r²SCAN+U run on NiV2O6 (C2/m) finished: theoretical band-gap energy = 2.7 eV
HSE06 run on GaGe3 (I-42d) finished: theoretical band-gap energy = 0.0 eV
HSE06 run on NaMnW2O8 (P-1) finished: theoretical band-gap energy = 2.8 eV
HSE06 run on pyrochlore La2Ce2O7 finished: theoretical band-gap energy = 4.0 eV